- Cl⁻ production by DEA to gas-phase WCl5(NCO) with WCl4(NCO) as the neutral fragment: PBE0-D3(BJ)//ωB97X-D3(BJ) (remark: not checked against measurements) thermodynamic threshold (T = 0 K) -1.23 eV
- AbA BcB stacking state of parallel-aligned bilayer H-MoTe2, layers pressed together at 4 GPa, registry given from bottom to top, anions as capital letters: rev-vdW-DF2 (remark: not checked against measurements) valence band edge Ev relative to the vacuum above the top surface -4.704 eV, CBM energy referenced to the top-surface vacuum level -4.115 eV
- amorphous InGaO_x (In/Ga = 1/5), O atom (bonded to 3 Ga; 3.37 Å from the defect) at an O vacancy holding two H (charge +2; as one H on metal and a hydroxyl; the missing O was bonded to 1 In and 3 Ga; nearest metals Ga at 1.9 Å, Ga at 2.2 Å, Ga at 2.3 Å, In at 2.5 Å and Ga at 3.6 Å): r²SCAN (remark: not checked against measurements; a learned potential made the glass; without the cell's charged background, about 0.2 eV higher per unit of positive charge; with the core hole its sign may differ) initial-state ΔBE(O 1s) vs. the O mean in the defect-free film 0.36 eV, initial-state O 1s core-level binding energy shift relative to the same atom in the defect-free structure 0.00 eV
- cubic Al2Lu (Fd-3m), vacancies created by randomly removing Lu atoms, 5.9 defects per 100 lattice sites, i.e. 18% of the Lu sublattice, static lattice, directionally averaged: LDA + Kubo-Greenwood on PBEsol geometries (remark: not checked against measurements) ρ0 90.2 μΩ cm, ρ_res/c (c = defect concentration) 15 μΩ cm per % of sites
- reaction star-C4* → CCC* + C* on Si-terminated IrSi(011) (axes b < a < c), star-C4: three bare carbon atoms around a fourth: RPBE//rev-vdW-DF2 ETS − EIS, with the adsorbed reactant as initial state 1.27 eV
- bare W(110), reaction [C5H7O2]* + HfCp2Me2 → Me* + [C5H7O2]Hf(C5H5)2Me* (HfCp2Me2 = bis(cyclopentadienyl)dimethylhafnium) at a full inhibitor layer of acetylacetone (enol) (bound by Hacac → C5H7O2* + ½ H2; 2.7 per nm²), 1.48 nm² cell: r²SCAN+rVV10 (remark: not checked against measurements; an unconfirmed saddle) ETS − E(separated reactants) 1.77 eV, surface reaction barrier starting from the adsorbed state 2.45 eV
- clean Cu(111), C atom (in C8H8O2Ru; bonded to O and Ru, and to Cu of the surface; one of 2 alike) of reacted tricarbonyl(1,3-cyclohexadiene)ruthenium (split into C8H8O2Ru (on Cu) and CO (on Cu)), surface concentration Γ = 1.14 nm⁻²: r²SCAN on r²SCAN+rVV10 geometries (remark: other products may be lower) ground-state q_Bader(C) 0.85 e, Bader charge of C with the core hole (hole charge included) 0.18 e, screening electrons gained by the adsorbate with the core hole (Bader count, which overstates charge transfer) 0.93
- CH3C on Ru(0001), simulation cell of 1.02 nm² in the surface plane: rev-vdW-DF2 mean formation energy per adsorbate at 9.8 per nm², against CH4(g) and H2(g) 1.22 eV, mean formation energy per adsorbate at 10.8 per nm², against CH4(g) and H2(g) 1.43 eV, mean formation energy per adsorbate at 11.8 per nm², against CH4(g) and H2(g) 1.65 eV
- boron at the coincidence-lattice interface of iridium (111) with the (0001) face of β-phase Si3N4, 1 solute per 1.60 nm², 25:3 surface unit cell match, twist angle 30°, Si3N4 strain 3.2% and 3.2%: r²SCAN (remark: this method missed its lab check; an idealized interface, with no sites tried inside the Si3N4; the fracture surfaces are metastable; may not be fully relaxed) Δ(2γ_int) per solute atom in the Rice-Wang model, solute on the Ir fracture surface (negative = embrittling) 1.28 eV, change in work of separation per unit area (solute on the Ir fracture surface) 0.13 J m-2
- monoclinic ZrO2 (P21/c), interstitial H next to interstitial O, charge 0, spin 1/2, about C1 symmetry, nucleus: O with 3 Zr at 2.04 to 2.13 Å, 2.38 Å from the atom with the most spin: r²SCAN on HSE06 geometries (remark: this charge is never the stable one; in a test radical the isotropic part was over 25% off the all-electron value) isotropic hyperfine interaction with the oxygen-17 nucleus -27.3 MHz, axial component of the ¹⁷O hyperfine tensor, (A∥ − A_iso)/2 -14.1 MHz
- polar orthorhombic (Pca21) HfO2 with Ta on 3.12% of the cation sites and N on 1.56% of the anion sites, mechanically free, single Hf31TaO63N SQS, monodomain, long axis as 1, polarization as 3, sign of P taken from the fluorite reference: r²SCAN+rVV10 (remark: not checked against measurements) piezoelectric charge constant d33 -1.9 pm/V, piezoelectric charge constant d31 -2.8 pm/V, piezoelectric charge constant d32 -1.9 pm/V, piezoelectric charge constant d15 -2.7 pm/V, piezoelectric charge constant d24 6.7 pm/V, piezoelectric strain coefficient d33,f of a laterally clamped film, along c -3.30 pm/V
- regular O atom near the a-HfO2/a-In3GaZn2O8 interface, 3.4 Å into the amorphous HfO2 from interface 1, total charge +1, reaction: among the atoms of O-H, a step that breaks O-H and forms Zn-O and O-H: r²SCAN (remark: one path at one site in one model; a more direct path may be much lower; may include a change elsewhere in the stack; not checked against measurements) ΔE‡ (forward) 1.29 eV, reverse barrier 1.32 eV
- otherwise H-covered Ge(110), band of the bend of GeH bonded to three Ge (2 modes per cell) at the reacting site before the step PH3(g) → PH2* + H* (at two bonded surface atoms (bare Ge and bare Ge)), 1.4 nm² cell: rev-vdW-DF2 (remark: not checked against measurements) IR intensity per cell with the field normal to the surface 1.7 km/mol
- the reaction Ta(NH3)Cl* → Ta(HCl)(NH2)* on N-terminated ε-TaN(10-11): optB88-vdW//rev-vdW-DF2 (remark: the same calculation in rev-vdW-DF2 missed its lab check; only an estimate, as no saddle converged) ETS − EIS, with the adsorbed reactant as initial state 1.63 eV
- a-HfO2 slab with 6.7 surface OH per nm², reaction C3H9Si* + H2O → C3H10OSi + H* at a full inhibitor layer of (diethylamino)trimethylsilane (bound by SiMe3(NEt2) + H* → SiC3H9* + C4H11N; 2.5 per nm²), lateral cell area: 1.19 nm²: r²SCAN+rVV10 (remark: one patch of a glass that a learned potential made) length of the new H-O bond in the product 0.96 Å
- fluorine-passivated β-Ga2O3(010) with 11.6 fluorine atoms per nm², reaction GaH* + F* + SiH4(g) → GaH2* + SiH3F(g) at a top Ga atom (originally bonded to 3 F and 2 O), lateral cell area of 1.37 nm²: HSE06-D3(BJ)//r²SCAN+rVV10 (remark: not checked against measurements; a state may be metastable; the surface is metastable, as it has a lower form) reaction energy of the ligand uptake step 0.34 eV
- the reaction C2H5* → CH3CH* + H* on Si/Ti-terminated Ti5Si3(0001): r²SCAN+rVV10//rev-vdW-DF2 (remark: not checked against measurements; run without spin, with rev-vdW-DF2's change with spin added; the program warned about an electronic state) energy change of the surface reaction, each species adsorbed on its own -0.76 eV
- cubic InSb (F-43m), substitutional Sc on the In site at the (111) intrinsic stacking fault, charge state 0: HSE06 on r²SCAN geometries (VASP) (remark: not checked against measurements) segregation energy at the site closest to the fault plane (negative = bound) -0.062 eV
- (001)-oriented SrMoO3/P4mm-KNbO3/SrMoO3 heterostructure with MoO2-terminated electrodes under short-circuit boundary conditions, single-domain KO-terminated slab, 17 cation layers thick, cubic perovskite SrMoO3 constrained to the slab's in-plane lattice, abrupt contacts: r²SCAN+rVV10 (remark: not checked against measurements; carriers spilled into the film in r2SCAN+rVV10, so barriers and fields reflect a pinned band edge, not the interface) out-of-plane polarisation at the film centre normalised to the bulk value 84 %
- cubic AlSb, copper incorporated on the aluminum sublattice, charge state -2: GGA-PBEsol (remark: its small supercell probably lowers the symmetry) Cu self-force constant (same in all directions) 5.9 eV/Å²
- amorphous InGaZnO4 cooled from the melt at 270 K/ps, O atom (neighbours Ga at 1.86 Å (which has 4 O), Zn at 1.90 Å (4 O), In at 2.10 Å (4 O); 2.7 Å from the defect) at an O vacancy (charge +1; the missing O was bonded to 2 In and 1 Zn; nearest metals Zn at 1.9 Å, In at 2.2 Å, In at 2.5 Å, Zn at 2.8 Å and Zn at 3.1 Å): HSE06 on r²SCAN geometries (remark: not checked against measurements; a learned potential made the glass; this form is never the stable one in HSE06) oxygen-17 isotropic hyperfine coupling (HFC) -64.5 MHz, principal ¹⁷O hyperfine coupling constant of smallest magnitude -53.6 MHz, oxygen-17 principal hyperfine parameter A of intermediate magnitude -53.8 MHz, ¹⁷O hyperfine coupling Azz (largest-magnitude principal value) -86.0 MHz
- a free-standing (0001) film of 8 cation layers cut from α (corundum, R-3c) Al2O3, indexed on a 4.8 × 4.8 × 13.0 Å cell, with 1 × (O replaced by 2 Cl) on each face per 20 Å² cell: r²SCAN+rVV10 (remark: not checked against measurements) average bond length of surface Cl bonded to 1 cation 2.08 Å, ⟨q_Bader⟩ for surface Cl coordinated by 1 cation -0.78 e, mean cation–Cl bond length for 4-coordinate Cl at the surface 2.43 Å, average Bader charge on surface Cl atoms bonded to 4 cations -0.87 e, mean cation–O bond length for 3-coordinate O at the surface 1.79 Å, average Bader charge on surface O atoms bonded to 3 cations -1.65 e
- alpha-Si3N4 (P31c), interstitial Pd: DD-RSH-CAM Pd–N nearest-neighbour bond length for charge +2 2.32 Å, Pd–N nearest-neighbour bond length for charge +1 2.23 Å, Pd–N nearest-neighbour bond length for charge 0 2.32 Å, Pd–Si nearest-neighbour bond length for charge -2 2.34 Å, Pd–Si nearest-neighbour bond length for charge -4 2.35 Å
- rupture of the silicon–oxygen bond of the low-k organosilicate model compound Si(CH3)3-OH by H3PO4 in an aqueous medium, microsolvated by 3 additional H2O, c(etchant) = 1 mol/L, direct path without an adduct: PBE0-D3(BJ)/SMD//B3LYP-D4 (remark: this method missed its lab check) G(reactant complex) − G(separated reactants) at 25 °C 15.4 kJ/mol, ΔG of the product complex vs. separated reactants (25 °C) -4.0 kJ/mol
- bare TiN(100) surface relative to an amorphous Si3N4 surface with NH2 and NH densities of 4.3 and 4.3 nm⁻², initial uptake of TiCl4 after the inhibitor acetylacetone (enol) (100 Pa; a layer with a one-molecule gap in each cell wherever it stays), precursor gas at 10 Pa: transition-state theory on optB88-vdW//r²SCAN+rVV10 (no better than guessing on published processes) (remark: r2SCAN+rVV10 missed its lab check on sticking probabilities; first steps on ideal surfaces, not a film's selectivity; one patch of a glass that a learned potential made; the slab has a lower form; this approach missed its lab check on selectivity; uptake on TiN(100) is rough) log₁₀ of the uptake-rate ratio of TiN(100) to Si3N4 at 150 °C 16.4, log₁₀ of the uptake-rate ratio of TiN(100) to Si3N4 at 250 °C 14.3, log₁₀ of the uptake-rate ratio of TiN(100) to Si3N4 at 350 °C 12.8
- 4H-SiC, tungsten incorporated on the silicon sublattice, 4H polytype, charge -1, spin 3/2, on the hexagonal site of Si, about C3v symmetry, nucleus: Si with 4 C at 1.85 to 1.90 Å, 3.11 Å from the atom with the most spin, mean of 6 alike: DD-PBE0 on HSE06 geometries integrated spin magnetization in the atom's Voronoi volume 0.038 electrons
- the reaction Rh(EtCp)* + O* → Rh* + cyclo[C(CH2CH3)(O)CHCHCHCH]* on Rh(211): rev-vdW-DF2 (remark: this method puts whole depositions too far uphill) energy change of the surface reaction, each species adsorbed on its own 1.08 eV
- (111)-oriented TiN terminated by a full monolayer of fluorine instead of the next plane of nitrogen, reaction F* + SiMe3(NMe2) → NMe2* + SiMe3F (SiMe3(NMe2) = (dimethylamino)trimethylsilane), lateral cell area: 0.93 nm²: RPBE//r²SCAN+rVV10 (remark: not checked against measurements) reaction energy including product desorption, relative to the separated reactants 1.29 eV
- interstitial F in amorphous In-Ga-Zn-O with an In:Ga:Zn atomic ratio of 3:1:1, fluoride site at q = -1, bond lengths F–Ga 2.13 Å and F–In 2.13 Å, EF at the CBM, referenced to ½F2: HISS (remark: a learned potential made the glass; not checked against measurements; one site in one model) ΔEf (charge -1) -3.07 eV
- gas-phase dissociative ionization e⁻ + HNsBu2 → NsBu2 + H⁺ + 2 e⁻, parent molecule: di-sec-butylamine: ωB97M-V//ωB97X-D3(BJ) thermodynamic threshold (T = 0 K) 17.36 eV
- amorphous GaZnO_x (Ga/Zn = 1/1), Zn atom (neighbours O at 1.97, 1.98 and 2.06 Å; H at 1.65 Å; nearest metal Ga at 2.93 Å; 1.65 Å from the defect) at interstitial H (charge -1; as H on metal; nearest metals Zn at 1.7 Å, Zn at 1.9 Å, Ga at 2.4 Å, Ga at 3.2 Å and Zn at 3.3 Å): LAK on r²SCAN geometries (remark: such values missed their lab check; a learned potential made the glass; usually not the lowest form at this charge) ⁶⁷Zn quadrupole coupling constant (C_Q) 26.2 MHz, asymmetry ηQ of the quadrupole coupling tensor 0.28
- Pca2₁ HfO2 with an uncompensated oxygen-vacancy concentration of 1.56% of the O sublattice, (111) thin film biaxially strained by +2%, Hf32O63 simulation cell, single-domain state, x_1 along the long axis, x_3 along P measured from fluorite: LDA (remark: not checked against measurements) d33,f (clamped film, out-of-plane) -0.47 pm/V